{"formula": "In₆AsN₅", "sg": "P31m", "xc": "TASK", "mh* (harmonic average over directions) [m0]": 0.132}
{"formula": "SnPdSe₃", "sg": "C2/m", "xc": "r²SCAN+rVV10", "mh* (harmonic average over directions) [m0]": 1.066}
{"formula": "WMoLu₂N₆", "sg": "R3", "xc": "DFT (PBEsol)", "remark": "doubtful", "mh* (harmonic average over directions) [m0]": 0.916}
{"formula": "ZnGa2S4", "sg": "Fd-3m", "xc": "DFT (PBEsol)", "mh* (harmonic average over directions) [m0]": 0.672}
{"formula": "Bi₅V₂O₁₂", "sg": "C2/m", "case": "FM state", "xc": "WC", "mh* (harmonic average over directions) [m0]": 1.276, "highest spin magnetic moment among all atomic sites [μB]": 0.496}
{"formula": "SrMg2Nb2O8", "sg": "R3m", "xc": "DFT (PBEsol)", "mh* (harmonic average over directions) [m0]": 2.105}
{"formula": "Ga3Al5PAs7", "sg": "R3m", "case": "on the lattice of In3Al5PAs7", "xc": "DFT (PBEsol)", "mh* (harmonic average over directions) [m0]": 0.129}
{"formula": "GaIn₂BNP₃", "sg": "P1", "xc": "r2SCAN meta-GGA", "mh* (harmonic average over directions) [m0]": 0.182}